compound & symmetry & case & theory & relaxed interlayer spacing (layers 1 and 2 from the top) [Å] & relaxed interlayer spacing (layers 2 and 3 from the top) [Å] & relaxed interlayer spacing (layers 3 and 4 from the top) [Å] \\
\hline
Re & P63/mmc & free-standing 1.91 nm thick (10-10) film, 16 atomic layers, both faces Re-terminated and cut 0.80 Å above the next layer & r2SCAN & 0.667 & 1.590 & 0.783 \\